Crystal & System & Theory & Remark & ΔEB(Ga 1s, initial state) with respect to the pristine-film Ga average [eV] & Initial-state Ga 1s core-level shift (CLS) from the same atom's binding energy in the pristine structure [eV] \\
\hline
amorphous phase of InGaZnO4 (270 K/ps quench) & Ga atom (bonded to 4 O; 3.50 Å from the defect) at interstitial H (charge -1; as a hydroxyl; nearest metals Zn at 2.4 Å, Zn at 2.5 Å, Ga at 2.5 Å, Zn at 2.9 Å and Zn at 3.1 Å) & r²SCAN & not checked against measurements; a learned potential made the glass; metals trap two of the electrons, and in HSE06 such forms are almost never as stable as charge +1; without the cell's charged background, about 0.2 eV higher per unit of positive charge; with the core hole its sign may differ & -0.02 & 0.17 \\